First-principles data

* Sr$_4$Ta$_3$VO$_{12}$ (space group Im$\bar{3}$m, cubic): r2SCAN+U plasma frequency 2.25 eV, rms Fermi velocity 4.42 ×10⁵ m/s, resistivity times mean free path 43.5 ×10⁻¹⁶ Ω m², spin polarisation of current -100 %
* Al2(CN2)3 (space group R-3c): r2SCAN shifted to the HSE06 gap refractive index at long wavelengths 1.96, electronic permittivity 3.85, refractive index at 589 nm 2.01, birefringence at long wavelengths 0.737, birefringence at 589 nm 0.796, Abbe number 31
* Ca$_3$Pd$_2$Sn$_4$ (space group C2/m, monoclinic): DFT (r2SCAN) interband ε2 (0.5 eV) 52, interband ε2 (0.75 eV) 31, interband ε2 (1 eV) 31, interband ε2 (1.25 eV) 25, interband ε2 (1.5 eV) 18, interband ε2 (2 eV) 13
* Sr$_2$Rh$_3$PdAs$_4$ (space group P$\bar{4}$m2, tetragonal): DFT (r2SCAN) interband ε2 (3 eV) 5.9, interband ε2 (5 eV) 7.3